Task: estimate the r2SCAN+U+rVV10 result for NH4WCl6 (space group C2/c, no. 15).
Answer: minimum N–H interatomic distance 1.02 Å, minimum H–Cl interatomic distance 2.32 Å and minimum W–Cl interatomic distance 2.32 Å